DFT results

formula; symmetry; system; theory; ΔE_sub [eV]
Au5Ag5Sn2; No. 12; gallium substitutional on tin (GaSn), 1 in 6; DFT-r2SCAN; -0.1